MgCdIn4O8 (space group F-43m); MGGAC (remark: doubtful); harmonic mean of the directional hole effective masses 4.070 m0
Mg2GeSiP4 (space group I-4); r2SCAN; harmonic mean of the directional hole effective masses 0.359 m0